[mBEEF] tetragonal AgY2Cd [P4/mmm], +2.4% biaxial (001) strain at constant perpendicular cell length: calculated band gap = 0.00 eV
[HSE03] hexagonal GaMg [P-6m2]: calculated band gap = 0.00 eV
[hybrid DFT (HSE06)] B-type yttrium(III) oxide: calculated band gap = 5.63 eV [experiment: Y2O3 (Ia-3): band gap 5.6 eV (approximate value)]
[HSE12s+SOC] rhombohedral Zn2PdBa [R-3m], +3.6% biaxial (0001) strain at constant perpendicular cell length: calculated band gap = 0.00 eV